Calculated properties

Task: estimate the HSE06 hybrid DFT result for MnFeAl2 (Fm-3m).
Answer: energy of formation -0.1 eV per atom

Q: What does r2SCAN meta-GGA give for RbKN2F (C2/m, no. 12)?
A: The density is 2.858 g/cm³, the mean distance to the nearest neighbour is 2.108 Å, the lattice constant a is 14.40 Å, the lattice constant b is 3.884 Å, the lattice constant c is 7.155 Å and the β of the conventional cell is 95.07 °.

Task: estimate the HSEsol result for intermetallic TaFePtPd (I-4m2, no. 119).
Answer: net moment 0.5 μB per atom

Task: estimate the rSCAN result for Ba4PBiO (I4mm, no. 107) (+0.75% shear strain between [100] and [001]).
Answer: computed band gap 0.8 eV

Q: What does r2SCAN meta-GGA give for GaAlPSb (P3m1, no. 156) (remark: without LO-TO splitting)?
A: The top optical phonon is 379 cm⁻¹.

Task: estimate the HSE06 hybrid DFT result for intermetallic YPt4In (F-43m, no. 216).
Answer: computed band gap 0.0 eV

Q: What does HSE06 hybrid DFT give for intermetallic TaPtCu (P-6m2, no. 187)?
A: The computed band gap is 0.0 eV.

Task: estimate the HSE06 hybrid DFT result for the rubidium gold bromide Rb2AuBr (Cmcm, no. 63).
Answer: lowest optical phonon at the zone centre (negative if imaginary) 21.01 cm⁻¹

Q: What does DFT (PBEsol) give for CdBiS2I (C2/m, no. 12) (on the lattice of MgBiS2I)?
A: The computed band gap is 1.6 eV.

Task: estimate the PET-OMat-S (machine-learned potential) result for InVO4 (indium vanadate) (Pnc2, no. 30).
Answer: mean lattice thermal conductivity at 300 K 3.849 W/(m K) and mean lattice thermal conductivity at 300 K with a single isotope of each element 3.852 W/(m K)

Task: estimate the DFT (PBEsol) result for the titanium iron hydride Ti2FeH2 (I4/mmm, no. 139).
Answer: energy of formation -0.5 eV per atom

Task: estimate the r2SCAN meta-GGA result for MgZn2O3 (I-4m2) (at 10 GPa).
Answer: lattice constant a 3.182 Å, lattice constant c 13.19 Å, density 5.051 g/cm³, mean distance to the nearest neighbour 1.929 Å, shortest distance from Zn to its first shell of neighbours 1.940 Å and longest distance from Zn to its first shell of neighbours 1.942 Å

Task: estimate the r²SCAN+D3(BJ) result for In3GaTe2Se2 (Cm).
Answer: lattice constant a 17.76 Å, lattice constant b 4.098 Å, lattice constant c 7.107 Å, density 5.386 g/cm³, mean distance to the nearest neighbour 2.639 Å and β of the conventional cell 99.50 °

Task: estimate the HISS result for intermetallic MoPt (P4/mmm, no. 123).
Answer: density of states within about 0.2 eV of the Fermi level 0.557 states/eV per atom and mean Fermi velocity 5.837 10⁵ m/s

Task: estimate the DFT (PBEsol) result for CaAuGe (P-6m2).
Answer: lowest optical phonon at the zone centre (negative if imaginary) 97.13 cm⁻¹

Task: estimate the HSE12s+SOC result for intermetallic AgIr7 (P4/mmm, no. 123) (-1.5% biaxial strain in the (110) plane).
Answer: volume 14 Å³ per atom

Task: estimate the DFT (PBEsol) result for BaSrPd2Si2Ge4 (Amm2, no. 38).
Answer: energy of formation -0.6 eV per atom

Task: estimate the PET-OMat-S (machine-learned potential) result for wurtzite BeS (P63mc) (at 4.5 GPa) (remark: without LO-TO splitting).
Answer: top optical phonon 632 cm⁻¹

Task: estimate the PET-OMAD-S+D3(BJ) (machine-learned potential) result for CsSbTe2 (R-3m).
Answer: shear modulus (Hill average) 15.67 GPa, Young's modulus (Hill average) 40.44 GPa, elastic constant C11 51.74 GPa, elastic constant C12 16.95 GPa, elastic constant C13 24.16 GPa and elastic constant C33 56.97 GPa

Q: What does r2SCAN meta-GGA give for the magnesium mercury zinc sulfide Mg2Hg2ZnS5 (R3m, no. 160)?
A: The energy of formation is -0.9 eV per atom.

Task: estimate the PET-OMat-S (machine-learned potential) result for intermetallic Pd2Co3In3 (P-62m, no. 189).
Answer: volume 17 Å³ per atom

Q: What does BEEF-vdW give for the lead mercury tin sulfide Pb2HgSnS4 (Pmm2, no. 25)?
A: The energy of formation is -0.4 eV per atom.

Q: What does rMS-RPBEl give for YAgSSe (Cmm2, no. 35)?
A: The computed smallest direct gap is 1.233 eV.

Q: What does SG4 give for Mg2ScSn (P4/mmm) (+1.2% biaxial strain in the (001) plane)?
A: The volume is 22 Å³ per atom.

Q: What does DFT-LDA give for the barium strontium sulfide BaSr3S4 (P4/mmm, no. 123)?
A: The hole mass (harmonic mean over directions) is 0.478 m_e, the shear modulus (Hill average) is 33.60 GPa, the Young's modulus (Hill average) is 84.01 GPa, the elastic constant C11 is 97.91 GPa and the elastic constant C12 is 51.19 GPa.

Q: What does HISS give for Al4AsBi3 (Pmm2, no. 25)?
A: The computed band gap is 0.9 eV.

Task: estimate the BLYP result for Al7P2As3Sb2 (R3m, no. 160).
Answer: mean electron mass 0.37 electron masses

Task: estimate the DFT (PBEsol) result for LaNbGe (P4/nmm).
Answer: resistivity times mean free path, ρλ (in the basal plane) 19.20 10⁻¹⁶ Ω m², resistivity times mean free path, ρλ (along c) 30.73 10⁻¹⁶ Ω m² and Poisson's ratio (Hill average) 0.396

Q: What does r2SCAN meta-GGA give for the manganese yttrium bismuth oxide Mn2YBiO6 (R3, no. 146) (on the lattice of Mg2YBiO6)?
A: The net moment is 0.8 μB per atom.

Q: What does SOGGA give for Hg4ZnSe2Te3 (Imm2, no. 44)?
A: The energy of formation is -0.2 eV per atom.

Task: estimate the r2SCAN meta-GGA result for B3 aluminum arsenide.
Answer: computed smallest direct gap 2.630 eV
As measured, AlAs (F-43m) has a smallest direct gap of 3.0 eV (zincblende).

Q: What does HSEsol give for AlB2-type titanium diboride (+2.4% biaxial strain in the (10-10) plane, other dimensions held)?
A: The lowest optical phonon at the zone centre (negative if imaginary) is 497.6 cm⁻¹.